First-principles data

GGA-PBEsol gives Cr segregated at the Σ3 (112)[1-10] symmetric tilt grain boundary in fcc Rh (1 solute atom per 0.71 nm²) (remark: the same calculation in r2SCAN missed its lab check) a segregation energy at the most stable site, relative to a substitutional site in bulk Rh (negative = favorable segregation) of 0.02 eV.